Simulation summary

Mg3Ni3MnO8 (C2/m); the RPA on the spins' coupling (on r2SCAN+U's orbitals); FM stabilisation energy in the random-phase approximation (RPA): -65 meV per magnetic atom
(001)-oriented LiCaAs surface (Pnma, no. 62); r2SCAN+rVV10; surface energy: 1.0 J/m2
(11-28)-oriented LaZnSn surface (P63/mmc, no. 194); r2SCAN; surface energy: 1.0 J/m2
Cd5TeS4 (I-4m2, no. 119); r2SCAN; magnetization M: 0.0 μB per atom